Calculated properties

| Formula | Symmetry | Functional | Result |
|---|---|---|---|
| ZnInS2 | P-3m1 | r²SCAN+rVV10 | mean surface energy of the equilibrium morphology 0.34 J m⁻²; dominant facet family's share of the equilibrium crystal shape (ECS) area 47 %; flatness of the minimum-surface-energy crystal shape 2.36; Wulff shape elongation 1; equilibrium morphology sphericity 0.79; energy of formation of a 5 nm nanocrystal -0.683 eV atom⁻¹ |
| Zr2TaC2 | C2/c | r2SCAN meta-GGA | elastic shear modulus 130 GPa; E 318 GPa |